{"compound": "clean W(110) surface", "system": "reaction Hf(NMe2)4 → C8H23HfN4* + H* (by C-H scission; Hf(NMe2)4 = tetrakis(dimethylamido)hafnium) at a full inhibitor layer of butyl(dimethylamino)dimethylsilane (bound by SiMe2(nBu)(NMe2) → SiC8H20N* + ½ H2; 2.0 per nm²), less one molecule per cell,, 1.48 nm² supercell", "method": "rev-vdW-DF2//r²SCAN+rVV10", "remark": "not checked against measurements; other bonds change too", "reaction energy (from the separated reactants to the adsorbed products) [eV]": -1.19}
{"compound": "[Ti(OH)4(H2O)2](aq) + C4H6O6 ⇌ [Ti(C4H4O6)(OH)2(H2O)2](aq) + 2 H2O", "system": "ligand, in any protonation state: L-tartrate", "method": "LC-ωPBE-D3(BJ)/SMD//B3LYP-D4 with no outer waters", "remark": "not checked against measurements, and ωB97M-V/SMD's mean absolute error on binding constants is 8.1 log units", "log10 of the equilibrium constant at 25 °C": 11.7}